When the (11-1) surface plane of Y-Ir-Ga compound Y2Ir2Ga in C2/c, #15 is calculated with r²SCAN, the surface energy σ is 1.31 J m-2.